| crystal | space group | case | method | remark | computed band gap [eV] | experiment |
|---|---|---|---|---|---|---|
| cinnabar-type HgSe | - | sheared by +1.2% between the [11-20] and [1-100] axes | GW (G0W0@HSE06) | - | 1.72 | unstrained HgSe (F-43m): band gap 0.0 eV (zero-gap material) |
| Sr2Ti2O5 | P4/mmm | - | HSE06 hybrid DFT | - | 0.00 | - |
| ordered Si0.5Ge0.5S2 | P2221, #17 | - | HSE06 hybrid DFT | - | 3.99 | - |
| KNa2VO4 | I-42m, #121 | - | DFT-LDA | - | 3.92 | - |
| Hf3Pt | Cmcm, #63 | - | N12 | - | 0.00 | - |
| C10H12N2O8Se2 | P-1, #2 | in the C10H12N2O8S2 lattice | r²SCAN0 | - | 6.12 | - |
| C6H6Cl6FeO9Ru2 | P-1, #2 | at 0.5 gigapascals | TASK | - | 0.85 | - |
| Ba3As2Sb | P-62m, #189 | - | PBEsol+D3 | doubtful: the gap is so narrow that the bands may be crossed or inverted | 0.06 | - |